DFT results

With MACE-MPA-0 (machine-learned potential), we obtain for AlSnS2 in No. 140 a heat of formation of -0.74 eV atom⁻¹. Calculations on BaZnO2 in P3121 (-3% uniaxial strain along [1-100]) with DFT (r2SCAN) yield a total energy per atom referenced to zero strain of 4.324 meV atom⁻¹ and a uniaxial stress (+ tensile, − compressive) of -2.750 GPa. Calculations on K4H3F in I4/mmm with hybrid DFT (HSE06) yield a calculated band-gap energy of 4.79 eV. With TASK, we obtain for NaLi3TiS4 in No. 215 a harmonic average of the effective mass of holes over crystal directions of 1.957 mₑ. Calculations on BaSrCd2O2S2 in No. 156 with DFT (PBEsol) yield a static dielectric constant κ of 11.3. With EAM (force field), we obtain for TiTa7 in No. 123 an atomic volume of 18.0 Å³ per atom. Calculations on Y3Au2In in No. 123 with PET-OMat-S (machine-learned potential) yield a softest optical mode frequency at q = 0 (negative if unstable) of 43.76 cm^-1. With MACE-MPA-0 (machine-learned potential), we obtain for Ag6N2O6SeS in R3 a compression modulus of 34 GPa. With HSE06+D3(BJ), we obtain for ErSBr in No. 59 (remark: doubtful) a m_e* of 4.22 mₑ. With MACE-MPA-0 (machine-learned potential), we obtain for MgRh2O6 in P-31m a heat of formation of -1.17 eV atom⁻¹. Calculations on Ta5Rh in No. 123 (+1% biaxial strain in the (001) plane) with r2SCAN+SOC yield an atomic volume of 17.4 Å³ per atom. Calculations on CoCuNi2 in No. 10 with EAM (force field) yield a transverse elastic wave velocity in the polycrystal of 2.911 km s⁻¹ and a Debye temperature Θ_D from the average sound velocity of 433.3 K. Calculations on Y3Zr3SbAs5 in No. 8 with DFT (PBEsol) yield an electronic DOS in a window of about ±0.4 eV centered on the Fermi energy of 0.415 states/eV per atom, a G_H of 55.33 GPa, a polycrystalline Young's modulus (Hill) of 140.1 GPa, a maximum zone-centre vibrational frequency of the computational cell of 245.5 cm^-1, a ΔE_mix vs. R-3m YZrSb2 and R-3m YZrAs2 of 14.14 meV atom⁻¹ and a Poisson's ratio ν_H in the Hill approximation of 0.266. With DFT (PBEsol), we obtain for ZnAlPS in No. 160 a compression modulus of 82 GPa. With DFT (PBEsol), we obtain for Au2In in No. 63 a softest optical mode frequency at q = 0 (negative if unstable) of -32.20 cm^-1. With DFT (PBEsol), we obtain for CaPtCu2 in No. 160 a Debye temperature Θ_D from the average sound velocity of 246.2 K. With MS2, we obtain for SnPbSi in No. 156 (on the lattice of SnGeSi) an electronic DOS in a window of about ±0.2 eV centered on the Fermi energy of 0.163 states/eV per atom. Calculations on NaRhSSe in No. 160 with DFT (r2SCAN) yield an atomic volume of 19.3 Å³ per atom. With MS1, we obtain for Hf2Ta3NbC6 in No. 164 an atomic volume of 11.4 Å³ per atom. Calculations on Ba2ZnH6 in No. 164 (+2.4% biaxial strain in the (0001) plane, other dimensions held) with DFT (PBEsol) yield a softest optical mode frequency at q = 0 (negative if unstable) of 96.34 cm^-1, an average high-frequency dielectric constant of 6.113 and a n_∞ (orientational average) of 2.473. With DFT (PBEsol), we obtain for LaGaOSe2 in No. 57 a G_H of 38.64 GPa, a polycrystalline Young's modulus (Hill) of 99.05 GPa, a maximum zone-centre vibrational frequency of the computational cell of 647.4 cm^-1, a Poisson's ratio ν_H in the Hill approximation of 0.282, a longitudinal wave velocity of the polycrystalline aggregate of 4.443 km s⁻¹ and a transverse elastic wave velocity in the polycrystal of 2.449 km s⁻¹. Calculations on LiScI4 in No. 10 with r2SCAN+D3(BJ) (remark: without LO-TO splitting) yield an ω_max(Γ) of 280 cm^-1. Calculations on Al2BP3 in No. 156 (+2% uniaxial strain along [0001]) with DFT (r2SCAN) yield a mean strain normal to the load axis of -0.426 %. With hybrid DFT (HSE06), we obtain for AgGaSTe in I212121 (on the lattice of AgInSTe) a calculated minimum vertical band gap of 1.156 eV.